Computed values

| Formula | Space group | Theory | net magnetic moment μ [μ_B/atom] |
|---|---|---|---|
| CoGe3Li2 | P6_3/mmc, no. 194 | DFT-r2SCAN | 0.00 |
| Li2CaOs2O7 | I4/mmm | DFT-r2SCAN | 0.00 |
| AsB2TcZr4 | I4/mcm, no. 140 | DFT-r2SCAN | 0.00 |
| BiKO2 | C2/c, no. 15 | DFT-r2SCAN | 0.00 |